Q: What does r2SCAN on r2SCAN+rVV10 geometries give for a Si atom (in a molecule with no bond to the surface; bonded to 3 Cl and Si; one of 2 alike) of intact adsorbed Si2Cl6 on amorphous SiO2 with 4.1 OH groups/nm² (θ = 0.69 nm⁻²) (remark: one small patch, and a learned potential made the glass; the surface is metastable, as it has a lower form)?
A: The Bader charge of Si (ground state) is 2.26 e, the Bader charge of Si (with the core hole, counting its charge) is 1.40 e, the adsorbate's gain of Bader electrons with the core hole (which overstates the charge transfer) is 0.05 and the range of the initial-state Si 2p3/2 shifts over the like atoms (highest less lowest) is 0.11 eV.

Q: What does r2SCAN on r2SCAN+rVV10 geometries give for a surface Si atom (bonded to O and Si, and to 2 O of the adsorbate; 0.3 Å below the adsorbate-free surface's top heavy atom) beside reacted H2O2 (split into 2 × OH (on Si)) on OH/H-terminated Si(100)-(2×1) (one of each per dimer, all OH on the same side of the dimer row) (θ = 0.85 nm⁻²) (remark: other products may be lower)?
A: The Bader charge of Si (ground state) is 2.40 e and the Bader charge of Si (with the core hole, counting its charge) is 2.15 e.